DFT results

At the GGA-PBE level, TmPt2Sn (P63/mmc) (remark: 4f moments left out) shows a total magnetic moment per atom of 0.0 μ_B/atom. At the GGA-PBE level, shandite-type Co3In2S2 shows a density ρ of 6.99 g/cm³, an energy relative to the most stable decomposition products of -14 meV atom⁻¹, an energy of cohesion of 4.01 eV/atom and an electronic DOS g(E_F) of 0.83 per eV per atom. According to r²SCAN+rVV10, PdRb2Se4 (C2/m) has a gravimetric O2 uptake in the first step of 4.0 %. At the r²SCAN level, Co2NTi4 (Fd-3m) shows a total magnetic moment per atom of 0.0 μ_B/atom.